Simulation summary

When H adatom on the Mo(321) surface with an initial Cl areal density of 9.0 nm⁻² (supercell area of 1.11 nm²) is calculated with rev-vdW-DF2, the smallest bond length between H of the adsorbate and Mo of the surface is 1.88 angstrom.